First-principles data

Crystal; Symmetry; Case; Method; Remark; Result
SiO2/Si(110) structure after nitridation; -; "O atom (bonded to 2 Si at 1.60 to 1.66 Å with an angle of 158°; 3.2 Å from the defect's centre; 0.7 Å into the amorphous SiO2 from the interface) at a Si dangling bond (backed by three Si, a centre of the Pb family) (charge -1; 0.4 Å into the Si from the interface) in a stack"; r2SCAN ΔSCF on HSE06 geometries; "atoms' shifts narrowly missed their lab check; one small model of the interface"; O 1s chemical shift relative to the same atom in the absence of the defect -0.57 eV
ordered Hf0.5Zr0.5O2; Pc; C_O defect, polar orthorhombic phase, Hf and Zr in alternate (001) planes, charge +1, spin 1/2, on the O site with 2 Hf and 2 Zr at a mean 2.19 Å, about C1 symmetry, nucleus: Hf with 6 O at 2.02 to 2.36 Å and 1 C at 2.53 Å, 2.53 Å from the atom with the most spin; DD-PBE0 on HSE06 geometries; "this charge is never the stable one; the isotropic part lacks core polarization"; "Hf-177 isotropic HFCC 28.3 MHz; dipolar ¹⁷⁷Hf hyperfine coupling constant T (A∥ = a_iso + 2T) 6.88 MHz"